DFT results

Formula & Space group & System & Functional & Remark & Result \\
\hline
wurtzite InN & P63mc & (11-20) surface, 10.6 Å film & PBEsol & - & surface energy γ 1.45 J/m² \\
Sn2SiGeSe8 & - & sheet & LDA & - & E$_{vac}$ − E$_{CBM}$ 5.86 eV \\
CaMgSi & Pnma & (001) surface plane, slab thickness = 8.2 Å & HSE06 & - & valence band maximum below the vacuum level 2.76 eV \\
VCo$_{3}$ & I4/mmm & - & PBEsol & - & theoretical electronic band gap 0.00 eV \\
GaScN$_{2}$ & P$\bar{4}$m2 & neutral N vacancy (V$_\text{N}$), 32-atom cell, chemical potentials of the pure elements & r2SCAN & - & formation energy 3.24 eV \\
WSSe & - & two-dimensional (2D) nanosheet & HSE06@PBE & doubtful & E$_{vac}$ − E$_{CBM}$ 3.05 eV \\
HfZr2SiO8 & I-4 & neutral O interstitial, 24-atom cell, from the pure elements & RPBE & doubtful: it includes the strain energy of another functional's geometry & formation energy 2.99 eV \\
MgCd$_{2}$ZnS$_{2}$O$_{2}$ & Amm2 & - & PBEsol & - & harmonic average of the effective mass of holes over crystal directions 0.419 mₑ; energy relative to the composition-weighted average of MgCd$_{2}$ZnO$_{4}$ and MgCd$_{2}$ZnS$_{4}$ in their Amm2 forms -3.637 meV/atom \\
GeBiSbTe4 & - & sheet & PBEsol & - & cell parameter a 4.218 Å; height difference Δz between the highest and lowest atoms 11.01 Å \\
Hf$_{2}$S$_{2}$SeTe & Pm & neutral Te vacancy (V$_\text{Te}$), 24-atom cell, chemical potentials of the pure elements & rev-vdW-DF2 & - & formation energy 2.39 eV \\
Hf$_{3}$ZrS$_{8}$ & - & two-dimensional (2D) nanosheet & PBE0@PBE & - & valence band maximum below the vacuum level 7.32 eV \\
In$_{2}$GaAlO$_{6}$ & R3 & neutral O vacancy (V$_\text{O}$) (site 1 of 2), 40-atom cell, chemical potentials of the pure elements & MACE-MPA-0 (machine-learned potential) & - & formation energy 5.03 eV \\
HfGeO$_{4}$ & I4$_{1}$/a & (001) surface plane, slab thickness = 10.6 Å & HSE06@PBE & - & E$_{vac}$ − E$_{CBM}$ 3.49 eV \\
Zn$_{8}$SeS$_{6}$O & F$\bar{4}$3m & - & PBEsol & - & formation energy from the elements -0.83 eV per atom \\
Si$_{3}$CGe$_{2}$ & Imm2 & P at the Ge position (P$_\text{Ge}$), 25% P doping & LAK & - & DOS near E$_{F}$ (about ±0.4 eV) 0.132 states/eV per atom \\
KYC$_{4}$ & C2/m & - & PBE & - & cell parameter a 8.329 Å; cell parameter along the b axis 3.862 Å; length of lattice vector c 7.622 Å \\